Calculated properties

Within DFT (PBE), V<sub>4</sub>Si<sub>3</sub>Ge in No. 47 is found to have a volume per atom of 13.4 A^3/atom.
Within rigid-ion Morse (force field), Zn2SnSiO6 in P21/c is found to have a volume per atom of 9.7 A^3/atom.